Calculated properties

Formula	Symmetry	Theory	Mean atomic volume [Å³ per atom]
triclinic AsNbO₄	P-1	r2SCAN+D3(BJ)-ATM	14